First-principles data

Crystal & Case & Theory & Remark & Result \\
\hline
sinoite (Si$_2$N$_2$O) & B$_\text{Si}$–N$_\text{O}$, Q = 0, S = 1, ~C1 & PBEsol on HSE06 geometries & - & net spin on all the B atoms -0.02 electrons; net spin on all the N atoms 1.93 electrons; net spin on all the O atoms 0.04 electrons; net spin on all the Si atoms 0.04 electrons \\
hexagonal BN & Mg$_\text{B}$–Mg$_\text{B}$, defect charge -1, spin quantum number S = 1/2, quasi-C1 symmetry, lattice fixed at experiment & PBEsol on HSE06 geometries & this charge is never the stable one & net spin on all the B atoms 0.03 electrons; net spin on all the Mg atoms 0.01 electrons; net spin on all the N atoms 0.96 electrons \\